Simulation summary

compound & symmetry & system & method & v$_{L}$ (polycrystal) [km/s] & aggregate shear-wave velocity V$_{S}$ [km/s] & Debye temperature from elastic wave velocities [K] & observed \\
\hline
zinc-blende ZnTe & - & - & DFT-PBE & 3.674 & 2.034 & 218.3 & longitudinal speed of sound 3.8 km/s (298 K), Debye temperature 219.3 K (calorimetric, extrapolated to 0 K) \\
zinc-blende GaAs & F-43m & - & PET-OMAD-S (machine-learned potential) & 4.637 & 2.664 & 311.1 & longitudinal speed of sound 5150 m/s, transverse speed of sound 3.35 km/s (300 K), Debye temperature 344 K (zincblende, 300 K) \\
pyrite-type palladium diarsenide & - & - & PET-OMAD-S (machine-learned potential) & 4.934 & 2.638 & 335.1 & - \\
In4SbP3 & P-43m & - & DFT-PBEsol & 4.329 & 2.329 & 256.4 & - \\
HfZrN2 & P4/mmm & - & DFT-PBEsol & 6.875 & 3.968 & 580.0 & - \\
Sn$_{2}$SiO$_{4}$ & Fd$\bar{3}$m, no. 227 & - & DFT-PBEsol & 5.409 & 2.145 & 302.1 & - \\
BePd & Pm$\bar{3}$m, no. 221 & on the lattice of PdCu & PET-OMAD-S (machine-learned potential) & 4.124 & 2.078 & 295.1 & - \\
ordered CsI$_{0.75}$Br$_{0.25}$ & Im$\bar{3}$m, no. 229 & - & DFT-PBEsol & 2.277 & 1.322 & 123.5 & - \\